Simulation summary

crystal & symmetry & case & theory & remark & result \\
\hline
diamond cubic Si & Fd-3m & Mn on Si's site, net spin 2 μB at charge +1 and 3 μB at charge 0 & DD-r2SCAN & may be a broken-symmetry spin state; such barriers missed their lab check, and real ones can be far lower & Marcus capture barrier (electron capture at charge +1) 1.50 eV; Marcus capture barrier (hole capture at charge 0) 0.07 eV \\
monoclinic hafnia & - & C atom occupying an O lattice site, at the O site with 3 Hf neighbors (average distance 2.08 Å), spin moment 0 μB in the +2 charge state and 1 μB in the +1 charge state, with the +2 charge state in a metastable structure & DD-r2SCAN & one charge is never the lowest (negative U); the spin is unsure; a lower electronic state was found; such barriers missed their lab check, and real ones can be far lower & Marcus capture barrier (electron capture at charge +2) 0.95 eV \\
alpha-quartz silica & P3_221, No. 154 & complex of an O interstitial and H in an interstitial position, total spin moment of 0 μB in the +1 charge state and 1 μB in the 0 charge state, with a metastable structure in the 0 charge state & hybrid DFT (HSE06) & a lower electronic state was found; the carrier changes its orbital on the way; one vibration describes it poorly; such barriers missed their lab check, and real ones can be far lower & Marcus capture barrier (electron capture at charge +1) 0.10 eV; classical capture barrier from the configuration-coordinate curves (hole capture at charge 0) 0.16 eV; Marcus capture barrier (hole capture at charge 0) 0.21 eV \\
wurtzite GaN & P63mc & B on Ga's site next to a vacancy of Ga, net spin 2 μB at charge -1 and 1 μB at charge -2 & hybrid DFT (HSE06) & such barriers missed their lab check, and real ones can be far lower & Marcus capture barrier (electron capture at charge -1) 0.28 eV; Marcus capture barrier (hole capture at charge -2) 0.69 eV \\
beta-Si3N4 & P63/m & vacancy of N next to a vacancy of Si, on the N site with 3 Si neighbours at a mean 1.73 Å, net spin 0 μB at charge -1 and 1 μB at charge -2, in a metastable form at charge -1 & HISS & one charge is never the lowest (negative U); such barriers missed their lab check, and real ones can be far lower & Marcus capture barrier (hole capture at charge -2) 0.37 eV \\
4H-silicon carbide & - & Pd atom occupying a Si lattice site, Si_h site, net magnetic moment 3 μB when the charge is -1 and 2 μB when it is -2 & hybrid DFT (HSE06) & such barriers missed their lab check, and real ones can be far lower & Marcus capture barrier (electron capture at charge -1) 0.11 eV \\